First-principles data

r²SCAN predicts that the (001) face of Ba<sub>4</sub>Cu<sub>2</sub>O<sub>7</sub> [P2<sub>1</sub>/c, #14] (terminated by O over Ba, O and Cu) has a surface energy of 0.82 J/m².
r²SCAN gives the (10-10) face of Nd<sub>3</sub>BeCrS<sub>7</sub> [P6<sub>3</sub>, #173] (terminated by Nd over S, S and BeS) a surface energy of 0.91 J/m².